Simulation summary

Task: estimate the transition-state theory on RPBE//r2SCAN+rVV10 result for the reaction PH3(g) + CH3* → PH2* + CH4(g) (exchange with a surface group; the molecule's H atom bonds to the surface group's C atom, and the rest of the molecule stays on the surface) at a surface Ga atom at the trench's edge on GaAs (001) (beta2(2x4) reconstruction, otherwise clean) (H* on an As next to the site, 2.55 nm² cell) (remark: not checked against measurements).
Answer: base-10 logarithm of the per-site rate (s⁻¹, per free site) of barrier crossing from the gas at 1 Torr and 400 °C -7.5, base-10 logarithm of the per-site rate (s⁻¹, per free site) of barrier crossing from the gas at 1 Torr and 550 °C -5.7 and base-10 logarithm of the per-site rate (s⁻¹, per free site) of barrier crossing from the gas at 1 Torr and 700 °C -4.5